Computed values

Task: estimate the MACE-MPA-0+D3(BJ) (machine-learned potential) result for Na4SnO3 (Cc) (-1.6% biaxial strain in the (100) plane).
Answer: energy relative to the unstrained cell 2.007 meV/atom and mean in-plane stress, positive in tension -1.260 GPa

Q: What does PET-MAD-S 1.6 (machine-learned potential) give for In2GaAl3N6 (No. 8) (biaxial ε∥ = -1.5%, (001) plane)?
A: The volume is 11.9 Å³ per atom.

Q: What does LDA+U give for colquiriite-type LiCaVF6?
A: The calculated band gap is 1.64 eV.

Task: estimate the LDA result for YScB2O6 (No. 148) (biaxial ε∥ = +3%, (0001) plane).
Answer: electron effective mass 1.34 electron masses